Si substituting for Al at the Σ3 (111)[1-10] symmetric tilt grain boundary in CsCl-type NiAl (1.76 solute atoms per nm²) was studied in DFT (r2SCAN), where its shortest Si-Ni distance equals 2.33 Å, its shortest Si-Al distance equals 2.89 Å, its Bader charge of the Si solute equals 0.26 e and its expansion normal to the boundary, relative to the clean one equals -0.01 Å.